r2SCAN+rVV10 predicts that the (110) face of Sr₃AlN₃ (P2₁/c) (remark: may be polar) has a γ_surf of 1.02 J/m^2. r2SCAN+rVV10 predicts that the (211) face of A15 triniobium germanide has a γ_surf of 2.27 J/m^2.